Simulation summary

Crystal  Symmetry  System  Functional  Remark  Result
KNi2Te2  Fmmm  -  MS1  -  DOS near EF (about ±0.4 eV) 0.973 states/eV per atom
AuNiBi  F-43m  Al substituting for Ni, 1 in 8  MVS  doubtful  DOS near EF (about ±0.4 eV) 0.495 states/eV per atom
Ni3PtAg2Cu2Al8  Fmm2, no. 42  -  GGA-PBEsol  -  DOS near EF (about ±0.4 eV) 0.304 states/eV per atom; mixing energy relative to Pt2AgCuAl4 and Ni2AgCuAl4 in the Pmm2 structure -5.130 meV per atom
ordered In0.25Al0.75As0.75Sb0.25  Cm, no. 8  -  r²SCAN  -  conduction-band effective mass 0.11 m_e
KIrF6  R-3m, no. 166  -  GGA-PBEsol  -  V/N 15 Å^3/atom
In3Se2S  C2/m, no. 12  neutral Se-on-S antisite defect, pure-element reservoirs, 36-atom supercell  r2SCAN+D3(BJ)  -  defect formation energy 0.2 eV
Fe11Si5  Pm-3m, no. 221  Sb substitutional on Si (site 2 of 3), 10% Sb-doped  PBEsol+DMFT  -  largest long-lived d-shell local moment in the paramagnetic state 2.393 μ_B; largest instantaneous d-shell moment m_inst 2.638 μ_B
Ru2AuAl3  -  thin film exposing the (110) face, around 11 Å in thickness, indices relative to the ordered structure's axes, outermost Al exchanged for Ga  r²SCAN  -  DOS near EF (about ±0.2 eV) 0.303 states/eV per atom
Ru2Al3  I4/mmm, no. 139  Bi substitutional on Ru, 1 out of 10  HSE  doubtful: the average over energy may be far from the value at the Fermi level itself, and can even change the other way  DOS near EF (about ±0.4 eV) 0.226 states/eV per atom
Ge3C2  I-4m2, no. 119  In substitutional on Ge (site 1 of 4), 16.7% In-doped  r²SCAN  -  DOS near EF (about ±0.4 eV) 0.156 states/eV per atom
Mg3Cu8Zn  Cm  neutral Cu vacancy (site 2 of 6), 36-atom cell, from the pure elements  r2SCAN+D3(BJ)  doubtful: it includes the strain energy of another functional's geometry  defect formation energy 1.4 eV
Fe7Co  I4/mmm  (100) surface, 9.9 Å film  GGA-PBEsol  doubtful  spin polarization around the Fermi energy 7.28 %
Co2AgCu(11-20) slab  R-3m, no. 166  3.9 Å slab  GGA-PBEsol  -  surface energy per unit area 1.8 J m⁻²
TaNbMoMn  P4mm, no. 99  -  r2SCAN+rVV10  -  heat of formation -0.1 eV per atom
Mn4FePtNi4  P4mm, no. 99  -  r²SCAN  -  V/N 13 Å^3/atom
Zr3Se4Te2  -  S substitutional on Te in a sheet, 25% S-doped  HISS  -  electron affinity (EA) 4.9 eV
Ga2Te5  C2/m, no. 12  ultrathin sheet, layer number N = 1  HISS  -  VBM depth below vacuum 5.5 eV
ordered PtGe0.5Sn0.5(001) slab  Pmmn, no. 59  13.7 Å slab  BLYP  doubtful  workfunction 4.1 eV
skutterudite RhP3  -  Fe substitutional on Rh, 1 out of 8  GGA-PBEsol  -  DOS near EF (about ±0.4 eV) 0.138 states/eV per atom
Co3Zn(110) slab  P4/mmm, no. 123  5.3 Å slab  r²SCAN  -  workfunction 4.4 eV
Pt3TeS4Se  -  neutral Te-on-Se antisite in a sheet, 36-atom cell, from the pure elements  r2SCAN+rVV10  -  defect formation energy 0.3 eV
Cs2GeBr5I  I4mm, no. 107  -  GGA-PBEsol  -  K0 11 GPa
ordered Ga0.4Al0.6P0.2As0.8  R3m, no. 160  neutral Al-on-P antisite defect, 70-atom simulation cell  HSE  -  avg. 1NN radial relaxation around the defect (+ outward, − inward) 0.148 Å; maximum host-atom displacement 0.344 Å
LaYS3  P21/m  As substituting for S (5-fold site), 1 in 24  optB88-vdW  doubtful: differences from other cells or methods may come from unequal k-meshes, smearings or other settings  highest spin magnetic moment among all atomic sites 0.273 μ_B
Ti5CrRh4  P4/mmm, no. 123  -  r²SCAN  -  cell length a 3.001 Å; unit-cell edge length c 16.11 Å; crystal density 8.045 g/cm³; average nearest-neighbor distance 2.629 Å; minimum distance between any two atoms 2.570 Å
Sc2HfB6  P6/mmm  -  MACE-MPA-0 (machine-learned potential)  without LO-TO splitting  highest-frequency Γ mode without LO–TO splitting 744 cm-1
TaNiSi  F-43m, no. 216  -  PBEsol+DMFT  -  largest long-lived d-shell local moment in the paramagnetic state 0.037 μ_B; largest instantaneous d-shell moment m_inst 1.033 μ_B; quasiparticle mass enhancement factor m*/mb 1.055
ordered LaSe0.5S0.5Te2  Amm2, no. 38  ultrathin sheet, layer number N = 1  DFT-LDA  -  DOS near EF (about ±0.2 eV) 0.181 states/eV per atom
YAgS2  -  thin film exposing the (001) face, thickness t ≈ 12 Å (ordered-cell indices)  r²SCAN  -  electron affinity (EA) 3.4 eV
Co3NiMn4  Im-3m, no. 229  -  rMS-RPBEl  doubtful: it includes the strain energy of another functional's geometry  heat of formation -0.2 eV per atom
RbLi2YCl6  R-3  neutral Li interstitial, 40-atom cell, from the pure elements  GGA-PBEsol  -  defect formation energy 1.2 eV
Cu2HgGeTe3S  Cm  -  GGA-PBEsol  -  mixing energy relative to Cu2HgGeS4 and Cu2HgGeTe4 in the I-42m structure 17.68 meV per atom